Calculated properties

Compound & Space group & System & Functional & Remark & Result \\
\hline
Li₄P₂Se₆ & C2/m & - & HSE06 & - & computed least direct gap 2.78 eV \\
Mn8Co5Pd3 & Pm-3m & - & r2SCAN & - & density 8.42 g/cm³; cohesive energy 4.06 eV/atom; states at Fermi level 0.713 per eV per atom \\
Cu₂SnBr₆ & R3̄ & - & HSE06 & - & computed least direct gap 1.45 eV \\
Ba2AuP & P63/mmc & - & r2SCAN & - & computed least direct gap 0.94 eV \\
Ba₃Ag₂AuBi₃ & P6̄2m & - & r2SCAN & - & magnetic moment 0.00 μB per atom \\
BaCdS2 & Pnma & gap: G0W0, wavelength: 589, thickness: 500 & G0W0@r2SCAN & - & computed band gap by G0W0 to which the spectrum is moved 3.02 eV \\
CoPtI₆ & R3̄ & - & r2SCAN+U+rVV10 & - & magnetic moment 0.00 μB per atom \\
AlTaP₂N₆ & C2/c & - & an optimally tuned hybrid (PBE-based, with a spin-orbit correction) & - & computed excess of the least direct gap over the band gap, by the optimally tuned hybrid 0.00 eV \\
RbYTeS & P3̄m1 & - & r2SCAN+rVV10 & - & volume 31.5 Å³ per atom \\
Th₆MgAu₃ & P6₃mc & treated as non-magnetic & r2SCAN & - & computed band gap 0.00 eV \\
YCu₂Si₂ & I4/mmm & - & r2SCAN & - & volume 15.6 Å³ per atom \\
Sr3CoO5 & P63 & - & r2SCAN & the magnetic order is undecided & magnetic moment 0.00 μB per atom \\
VCo₆Au & Amm2 & - & a learned potential, on a structure that the potential relaxed and DFT didn't & - & volume by a learned potential, on a structure that it relaxed and DFT didn't 11.80 Å³ per atom; formation energy by a learned potential, on a structure that it relaxed and DFT didn't 0.037 eV per atom; energy above rivals by a learned potential, on a structure that it relaxed and DFT didn't 100 meV per atom \\
LaGd₂Au₂In & P3̄m1 & - & r2SCAN & - & bulk modulus 68 GPa \\
SrWO4 & P6422 & - & PBE & - & volume 21.0 Å³ per atom \\
SmZn4 & I4/mmm & - & PBE & - & density 7.30 g/cm³; energy above competing phases 8 meV/atom; states at Fermi level 0.65 per eV per atom \\